Within r2SCAN, trigonal HfZr2N3 in P-3m1, No. 164 (-1.2% uniaxial strain along [11-20]) is found to have a volume of 11.8 Å³/atom.